r2SCAN predicts that an extra Pt atom in amorphous Ru46W28N26 (relaxed from the largest voids, mean over sites) (remark: a learned potential made the glass) has a Bader charge of Pt (at rest) of -0.52 e, a Bader volume of Pt (at rest) of 18.4 Å³, a magnetic moment of Pt (at rest) of 0 μB and a distance from Pt to its nearest atom (at rest) of 2.35 Å.
r2SCAN on r2SCAN+rVV10 geometries predicts that a surface Pt atom (bonded to 9 Pt, and to C of the adsorbate; 0.2 Å above the adsorbate-free surface's top heavy atom; Pt-Pt 2.77 to 2.91 Å, Pt-adsorbate C 1.84 Å) beside reacted Mo(CO)6 (split into C5MoO5 (on Pt) and CO (on Pt)) on bare Pt(111) (coverage 0.94 per nm²) (remark: other products may be lower) has a Bader charge of Pt (ground state) of 0.10 e and a Bader charge of Pt (with the core hole, counting its charge) of 0.12 e.